Computed values

Q: What does HSE06+D3(BJ) give for ZrV₂Te₆ (space group C2/m) (remark: doubtful: it includes the strain energy of another functional's geometry)?
A: The E_form is -0.66 eV per atom.